Calculations on monoclinic MgSbF5 (C2/c, monoclinic) with r²SCAN+rVV10 yield a total magnetic moment per atom of 0.00 μB per atom.